{"compound": "orthorhombic PdPtRuMn", "space_group": "Pmmm, no. 47", "method": "DFT-LDA", "remark": "not the ground state", "net magnetization [μB/atom]": 0.68}
{"compound": "monoclinic chromium(II) fluoride (CrF2)", "space_group": "P21/c, no. 14", "system": "+2.4% biaxial strain in the (100) plane", "method": "PBEsol+U", "net magnetization [μB/atom]": 1.33}
{"compound": "MnFe5Se6", "space_group": "P-3m1", "method": "DFT-LDA", "net magnetization [μB/atom]": 0.20}
{"compound": "rhombohedral Cr2NbHf2C5", "space_group": "R3m, no. 160", "system": "spins alternating (10-10) planes", "method": "DFT (PBEsol)", "net magnetization [μB/atom]": 0.00}
{"compound": "cubic GaMnPt2", "space_group": "Fm-3m, no. 225", "method": "DFT-LDA", "net magnetization [μB/atom]": 0.99}
{"compound": "orthorhombic NiCu6O4", "space_group": "P21212, no. 18", "method": "PBE+U", "net magnetization [μB/atom]": 0.18}
{"compound": "HgV2P4O14", "space_group": "P-1", "method": "r2SCAN meta-GGA", "net magnetization [μB/atom]": 0.19}
{"compound": "hexagonal PdEu2Si3", "space_group": "P6/mmm, no. 191", "method": "PBE+U", "net magnetization [μB/atom]": 0.00}